rock-salt HfN (space group Fm-3m), (001) surface, 6.8 Å film by r2SCAN → DOS within ~0.2 eV of E_F 0.323 states/eV per atom
intermetallic LiHg3, slab cut parallel to the (0001) plane, thickness ~7 Å, Au replacing the outermost Hg atoms by LDA → DOS within ~0.2 eV of E_F 0.354 states/eV per atom
intermetallic TaGa3(100) surface (space group I4/mmm, tetragonal), film 9.5 angstroms in thickness by PBEsol → DOS within ~0.2 eV of E_F 0.430 states/eV per atom
HfSTe (space group P3m1, trigonal), 2D sheet, 4 ML by rev-vdW-DF2 (remark: doubtful: the differences between the cells may be largely numerical noise or rounding) → DOS within ~0.2 eV of E_F 0.162 states/eV per atom